Simulation summary

Calculations on the initial uptake of bis(cyclopentadienyl)cobalt after the inhibitor acetylacetone (enol) (100 Pa; a layer with a one-molecule gap in each cell wherever it stays) on clean Cu(111) vs. SiOCH modelled as methylated a-SiO2 with 2.8 Si-CH3/nm² and 1.4 OH/nm² (p_precursor = 10 Pa) with transition-state theory on optB88-vdW//r2SCAN+rVV10 (no better than guessing on published processes) (remark: r2SCAN+rVV10 missed its lab check on sticking probabilities; first steps on ideal surfaces, not a film's selectivity; one patch of a glass that a learned potential made; the slab may have a lower form; this approach missed its lab check on selectivity; uptake on Cu(111) is rough) yield a lg of the substrate-to-substrate uptake rate ratio, Cu(111) divided by SiOCH, T = 150 °C of 6.9, a lg of the substrate-to-substrate uptake rate ratio, Cu(111) divided by SiOCH, T = 250 °C of 4.5 and a lg of the substrate-to-substrate uptake rate ratio, Cu(111) divided by SiOCH, T = 350 °C of 3.0.